Computed values

LuO4P [I41/a], (0 0 1) surface, 8.2 Å film | GGA-PBEsol | surface formation energy: 0.80 J/m^2
Co2Cu2Ni [R-3m], (10-11) surface, 6.4 Å film | PET-OMat-S (machine-learned potential) | surface formation energy: 2.09 J/m^2
AlPd8 [I4/mmm], (0 0 1) surface, 3.9 Å film | MACE-MPA-0 (machine-learned potential) | surface formation energy: 1.41 J/m^2
HfNi2Ti [P21/m], (0 1 0) surface, 5.9 Å film | r2SCAN meta-GGA | surface formation energy: 2.33 J/m^2